Calculated properties

1. HfPt2 (Fm-3m): DFT-r2SCAN V/N 20 Å^3/atom
2. Bi2PtIr2Te4 (P-3m1): r2SCAN+rVV10 V/N 25 Å^3/atom
3. AlGaZn₂As₂S₂ (#6): DFT-r2SCAN V/N 21 Å^3/atom
4. Hg4Cd30Te (C2/m): r2SCAN+rVV10 V/N 22 Å^3/atom